First-principles data

Bi1 Rb1 S1 Te1 (R3m); ωB97X; theoretical VBM–CBM gap: 6.21 eV
Au2 S4 Si1 Sr1 (I222); PET-MAD-S 1.6 (machine-learned potential); GH: 10.49 GPa; polycrystalline Young's modulus (Hill): 28.32 GPa; ν (Hill average): 0.349; longitudinal wave velocity of the polycrystalline aggregate: 2.846 km s⁻¹; transverse sound velocity vt of the polycrystalline aggregate: 1.369 km s⁻¹; Debye temperature (elastic): 159.6 K
Os3Al (Fm-3m); PET-OMat-S (machine-learned potential); formation energy: 0.22 eV/atom
GeS2 (P41212); r2SCAN-L; formation energy: -0.34 eV/atom; vs expt.: GeS2 (phase not stated): formation enthalpy = -125.4 kJ/mol, or -0.4332 eV/atom (298 K)
Mo1 Na3 O4 (I-42m), at the lattice parameters of Na3CrO4; r2SCAN; average distance from each atom to its closest neighbor: 1.982 Å; mean distance d_avg of the 4 nearest atoms from the Mo site: 1.832 Å
Pt1 Se3 Te1 V1 (Cm), +3% (100) biaxial strain; rev-vdW-DF2 (remark: doubtful: the average over energy may be far from the value at the Fermi level itself, and can even change the other way); DOS within ~0.2 eV of EF: 0.424 states/eV per atom; near-EF spin polarization: 42.09 %
VNi (P4/mmm); RPA@PBEsol (remark: doubtful: it includes the strain energy of another functional's geometry); formation energy: -0.15 eV/atom
Al2 Au1 Pd1 (P-3m1); TM; volume: 17.2 A^3/atom
Ag2 Ba2 S1 Se4 Zr1 (Cm); PET-OMAD-S (machine-learned potential); formation energy: -1.28 eV/atom
Pd1 Pt1 Si2 (Pmc21); r2SCAN; formation energy: -0.60 eV/atom
Mo1 Se3 Te1 Zr1 (Pm); r2SCAN+rVV10; DOS within ~0.2 eV of EF: 0.621 states/eV per atom
Cs1 F6 Li1 Zr1 (P312), +3% (0001) biaxial strain; SG4 (remark: doubtful); directional harmonic mean hole mass ⟨1/mh*⟩⁻¹: 3.207 m₀
Ga2 S3 (I41md); HSE06; theoretical minimum direct band gap: 3.737 eV; vs expt.: Ga2 S3 (Cc): band gap = 3.2 eV
Rh1 Sn4 (P3121), external pressure of 2 GPa; HISS; DOS within ~0.4 eV of EF: 0.227 states/eV per atom
Al1 C4 Cs2 O12 Sc1 (P-1); evGW0@r2SCAN; theoretical VBM–CBM gap: 7.50 eV
ordered Ta2In0.5Ga0.5 (C2/m), -1% (001) biaxial strain; r2SCAN; maximum first-shell In–neighbour separation r_max: 2.944 Å; lattice strain perpendicular to the (001) planes: 1.163 %
ordered ScSn0.75Ge0.25 (Pmm2), -2% strain applied along the [001] axis; PBEsol; DOS within ~0.2 eV of EF: 0.582 states/eV per atom; energy relative to the unstrained structure: 5.202 meV/atom; applied uniaxial stress (σ > 0 for tension): -3.693 GPa
Ge1 Si5 (P2/c), +1% (001) biaxial strain; BEEF-vdW; volume: 21.2 A^3/atom
Ti3Pt (Pm-3n); r2SCAN; ν (Hill average): 0.347; longitudinal wave velocity of the polycrystalline aggregate: 5.280 km s⁻¹; transverse sound velocity vt of the polycrystalline aggregate: 2.555 km s⁻¹; Debye temperature (elastic): 340.2 K
Cd4Te3Se (P-43m), +1.6% biaxial strain in the (001) plane, other dimensions held; B3LYP; theoretical minimum direct band gap: 1.528 eV
ordered AgInSe1.25S0.75 (P1), +2% (001) biaxial strain; r2SCAN; volume: 27.2 A^3/atom
CrSi (P213); M06-SX; theoretical VBM–CBM gap: 0.00 eV; vs expt.: band gap = 0 eV (metallic, no gap)
Al2 Ge1 Mn1 O6 (R3), at the lattice parameters of MnAl2SnO6; HISS; largest single-site spin moment (m_max): 4.394 μ_B
La1 Si2 Sr1 Zn2 (P-3m1); r2SCAN; volume: 23.2 A^3/atom